Formula  Symmetry  Theory  F_vib including zero-point energy at 50 K [meV per atom]  F_vib including zero-point energy at 100 K [meV per atom]  F_vib including zero-point energy at 200 K [meV per atom]  F_vib including zero-point energy at 298 K [meV per atom]  F_vib including zero-point energy at 600 K [meV per atom]  F_vib including zero-point energy at 1000 K [meV per atom]
trigonal Bi2Ca3  P-3m1, #164  r2SCAN+rVV10  20  13  -15  -55  -221  -501
orthorhombic Bi2MgCa2  Cmc2_1, #36  r2SCAN+rVV10  23  16  -10  -48  -208  -479
rhombohedral Tc2SrO8  R-3, #148  r2SCAN  70  67  53  31  -71  -259
NiTi3S6  R-3  r2SCAN  43  41  29  7  -101  -302
AgAlS2  R-3m  r2SCAN  42  38  21  -5  -127  -346
monoclinic ScBiO3  -  r2SCAN  57  54  42  23  -76  -264
rhombohedral ScKO2  R-3m, #166  r2SCAN  57  55  46  29  -62  -239
ZnInAlSe4  I-4  r2SCAN+rVV10  31  26  5  -27  -168  -413
hexagonal NdCl3O12  P6_3/m, #176  r2SCAN  93  91  80  62  -21  -183
monoclinic Tm3NdS6  P2_1/m, #11  r2SCAN  34  31  13  -15  -144  -374
LiPd  P-6m2  r2SCAN  43  40  25  0.0  -115  -327
orthorhombic CdTmCsTe3  Cmcm, #63  r2SCAN+rVV10  15  5  -28  -74  -258  -562
La2O2Te  P63/mmc  r2SCAN  37  33  16  -12  -138  -365
tetragonal WO2  P4_2/mnm, #136  r2SCAN+U  69  67  59  44  -37  -201
tetragonal Mg2B24C  P-4n2, #118  r2SCAN  128  127  126  121  84  -12
In2AlP3  I-4m2  r2SCAN  44  41  26  1  -114  -324
orthorhombic MoGd3O7  P2_12_12_1, #19  r2SCAN+U  59  57  46  26  -70  -254
monoclinic Sc2Tl2TeS6  C2/m, #12  r2SCAN+rVV10  31  26  4  -28  -169  -416
monoclinic Hf3O3N2  Cm, #8  r2SCAN  68  66  57  40  -47  -218
monoclinic Mn2SrF6  C2/m, #12  r2SCAN+U  42  39  23  -2  -119  -333
cubic Mg3N2  Ia-3, #206  r2SCAN  73  73  68  56  -14  -162
monoclinic Cd2As3I  C2/c, #15  r2SCAN+rVV10  23  16  -11  -50  -211  -485
monoclinic Ru2Ag3LiO6  C2/m, #12  r2SCAN  59  57  46  26  -70  -254
monoclinic Ni2O5S  C2/m, #12  r2SCAN+U  85  83  74  58  -23  -182
tetragonal ZnAg2SiTe4  I-4, #82  r2SCAN+rVV10  23  15  -13  -53  -217  -495
cubic Ir2CuS4  -  r2SCAN  43  40  26  2  -111  -320
orthorhombic Cd4TeSe3  Pmm2, #25  r2SCAN+rVV10  20  12  -17  -57  -226  -509
monoclinic Cs2Ge2S5  C2/c, #15  r2SCAN+rVV10  33  27  4  -30  -175  -425
cubic BiTm  Fm-3m, #225  r2SCAN+rVV10  15  7  -24  -68  -246  -542
monoclinic Y4C7  P2_1/c, #14  r2SCAN  84  82  73  57  -26  -189
trigonal UNa2F6  P-3, #147  r2SCAN+U  43  40  26  3  -110  -318
trigonal Al3Pt2  P-3m1, #164  r2SCAN  39  36  21  -5  -124  -341